{"compound": "SrCoGe2 (11-20) surface", "space_group": "R-3m, rhombohedral", "system": "6.0 Å slab", "method": "vdW-DF-cx", "remark": "doubtful", "net magnetic moment μ [μ_B/atom]": 0.09}
{"compound": "Heusler TaCo2Al", "system": "Fe atom occupying an Al lattice site, 1/8 substitution", "method": "MACE-MPA-0 (machine-learned potential)", "substitutional energy [eV]": 1.56}
{"compound": "La6SbTe3S2 (010) surface", "space_group": "C2/m, monoclinic", "system": "13.0 Å slab", "method": "BEEF-vdW", "work function φ [eV]": 2.78}
{"compound": "NiAs-type SnCu", "space_group": "P63/mmc", "system": "Sb substituting for Sn, 1 in 16", "method": "r2SCAN", "mean density of states in a window of roughly ±0.4 eV centred on E_F [states/eV per atom]": 0.311}
{"compound": "Ba2ZnCdO2S2", "space_group": "Cm, monoclinic", "method": "r2SCAN", "remark": "doubtful: it includes the strain energy of another functional's geometry", "ΔE_mix vs. P63mc BaCdOS and P63mc BaZnOS [meV per atom]": -0.138}
{"compound": "TaNbC2 (100) surface", "space_group": "P4/nmm, tetragonal", "system": "7.9 Å slab", "method": "r²SCAN+SOC", "mean density of states in a window of roughly ±0.2 eV centred on E_F [states/eV per atom]": 0.398}
{"compound": "Au2Ag7 (10-10) surface", "space_group": "P-62m, hexagonal", "system": "20.6 Å slab", "method": "HSE06", "remark": "doubtful", "work function φ [eV]": 4.43}
{"compound": "Hf2Si (dihafnium silicide)", "space_group": "I4/mcm, tetragonal", "system": "Nb atom occupying a Hf lattice site, with 25% niobium", "method": "SOGGA11", "mean density of states in a window of roughly ±0.4 eV centred on E_F [states/eV per atom]": 0.470}
{"compound": "La2NBi (100) surface", "space_group": "P4/nmm, tetragonal", "system": "9.5 Å slab", "method": "r2SCAN", "surface energy γ [J/m²]": 0.83}
{"compound": "HfSnTe4", "space_group": "Cmc21, orthorhombic", "system": "neutral Sn monovacancy, 36-atom host supercell", "method": "HSE06+D3(BJ)", "calculated widest gap in the density of states around E_F [eV]": 0.615, "calculated E_LUMO − E_HOMO [eV]": 0.000}
{"compound": "CaCu4As2", "space_group": "P42/mnm, tetragonal", "method": "MS0", "remark": "doubtful: it includes the strain energy of another functional's geometry", "E_f [eV/atom]": -0.39}
{"compound": "Ag2CdSiSe2Te2", "space_group": "Fmm2", "method": "HISS", "calculated smallest valence-to-conduction band gap at the same k-point [eV]": 1.357}
{"compound": "ScIr2In", "space_group": "P4/mmm, tetragonal", "method": "HSEsol", "mean density of states in a window of roughly ±0.4 eV centred on E_F [states/eV per atom]": 0.143}
{"compound": "CdHgSSe", "space_group": "Pm, monoclinic", "system": "Bi atom occupying a Cd lattice site (site 1 of 2), 1/8 substitution", "method": "PBEsol", "remark": "doubtful", "substitutional energy [eV]": 1.64}
{"compound": "Ag5Al3", "system": "(100) thin film, thickness ≈ 9 Å, indexed as {103} in the underlying tetragonal cell, Pd substituted for the outermost Ag", "method": "PBEsol", "remark": "doubtful", "mean density of states in a window of roughly ±0.2 eV centred on E_F [states/eV per atom]": 0.380}
{"compound": "MoAl4", "space_group": "Cm", "system": "Pt substituting for Mo (10-fold site), 1 in 6", "method": "MS-B86bl", "mean density of states in a window of roughly ±0.4 eV centred on E_F [states/eV per atom]": 0.287}
{"compound": "PtPd3Te8", "space_group": "C2/m, monoclinic", "system": "neutral Pt-on-Pd antisite defect (site 1 of 2), 36-atom host supercell", "method": "HSE06", "mean density of states in a window of roughly ±0.4 eV centred on E_F [states/eV per atom]": 0.352}
{"compound": "In2Ga3AlSb6", "space_group": "P-4m2", "system": "Ge substituting for Sb (site 1 of 3), 1 in 12", "method": "HSE06", "remark": "doubtful: it includes the strain energy of another functional's geometry", "substitutional energy [eV]": 1.11}
{"compound": "ZrCoPt2", "space_group": "I4/mmm, tetragonal", "method": "SevenNet-l3i5 (machine-learned potential)", "stiffness matrix element C44 [GPa]": 85.90, "Poisson's ratio (Hill)": 0.356, "v_L (polycrystal) [km s⁻¹]": 4.478, "shear sound speed (polycrystalline) [km s⁻¹]": 2.118, "θ_D from elastic constants [K]": 282.6}
{"compound": "CrAl (001) surface", "space_group": "P4/nmm, tetragonal", "system": "11.6 Å slab", "method": "PBEsol", "calculated VBM–CBM gap [eV]": 0.00}
{"compound": "FeIr2Pt", "system": "(100) thin film, thickness of about 8 Å, with substitution of the outermost Fe by Co", "method": "PBEsol", "net magnetic moment μ [μ_B/atom]": 0.71}
{"compound": "HfNbZn2", "space_group": "P4/mmm, tetragonal", "system": "Ta atom occupying a Hf lattice site, 1/8 substitution", "method": "MS-PBEl", "mean density of states in a window of roughly ±0.4 eV centred on E_F [states/eV per atom]": 0.592}
{"compound": "MoGe2O6", "space_group": "C2/c", "method": "r2SCAN", "unit cell dimension a [Å]": 9.951, "length of lattice vector b [Å]": 9.036, "c-axis lattice parameter [Å]": 5.661, "crystallographic density D_x [g/cm³]": 4.682, "⟨d_NN⟩ [Å]": 1.764, "β (conventional cell) [°]": 110.0}
{"compound": "Sr2CaPd4Sb3", "space_group": "C222, orthorhombic", "system": "Au atom occupying a Pd lattice site (site 2 of 3), 1/12 substitution", "method": "HSE06", "mean density of states in a window of roughly ±0.4 eV centred on E_F [states/eV per atom]": 0.329}
{"compound": "MgPbS2", "space_group": "R-3m, rhombohedral", "method": "HSE06", "calculated VBM–CBM gap [eV]": 1.39}
{"compound": "cubic BaMoO3", "method": "PBEsol+DMFT", "largest long-lived d-shell local moment in the paramagnetic state [Bohr magnetons]": 0.481, "largest instantaneous d-electron local moment [Bohr magnetons]": 1.789}
{"compound": "Zr2Si", "space_group": "P-62m", "system": "(10-10) surface, 19.0 Å film", "method": "HSEsol", "mean density of states in a window of roughly ±0.2 eV centred on E_F [states/eV per atom]": 0.541}
{"compound": "H6Cu3ZnO6Cl2", "space_group": "P-3m1, trigonal", "system": "neutral Zn-on-Cu antisite defect, 36-atom host supercell", "method": "GW (G0W0 from r²SCAN)", "remark": "doubtful", "calculated widest gap in the density of states around E_F [eV]": 3.654}
{"compound": "CrNi6Sb", "space_group": "P4/mmm, tetragonal", "system": "Fe atom occupying a Ni lattice site (next to 2 Cr, 8 Ni and 2 Sb), 1/24 substitution", "method": "PBEsol+DMFT", "largest long-lived d-shell local moment in the paramagnetic state [Bohr magnetons]": 3.130, "largest instantaneous d-electron local moment [Bohr magnetons]": 3.484}
{"compound": "GeS2 (germanium disulfide)", "space_group": "Fdd2, orthorhombic", "system": "vanadium atom occupying a Ge lattice site (site 1 of 2), 1/12 substitution", "method": "DSH", "calculated widest gap in the density of states around E_F [eV]": 3.534, "calculated E_LUMO − E_HOMO [eV]": 3.534, "net spin magnetisation per cell [Bohr magnetons]": 1, "max. atomic spin moment m_s [Bohr magnetons]": 1.116, "experimental value": "undoped GeS2 (amorphous): optical gap = 3.2 eV (298 K, approximate)"}
{"compound": "SrCaSi4", "space_group": "P-3m1, trigonal", "method": "r2SCAN", "cell volume per atom [Å³ per atom]": 22.5}
{"compound": "Au2GaTe3 (010) surface", "space_group": "Cc, monoclinic", "system": "6.6 Å slab", "method": "r2SCAN", "work function φ [eV]": 5.31}